Computed values

r2SCAN ΔSCF on r2SCAN+rVV10 geometries gives a surface Mo atom (bonded to O and 10 Mo, and to F of the adsorbate; 1.1 Å below the adsorbate-free surface's top heavy atom; one of 3 alike) beside intact adsorbed hexafluorobutadiene on Mo(110)-(2×1)-O (θ = 1/2, 3-fold hollow sites) (areal coverage of 0.89 per square nanometer) (remark: its lab check passed, but had no case like this; a bond of the surface opens) a Mo 3d5/2 core-level binding energy relative to EF (calibrated against one experimental peak) of 228.15 eV, a XPS chemical shift of Mo 3d5/2 from the substrate component of 0.25 eV, an initial-state component of the Mo 3d5/2 binding energy shift with respect to the substrate line of 0.41 eV and a screening component of the substrate-referenced molybdenum 3d5/2 binding-energy shift of -0.16 eV.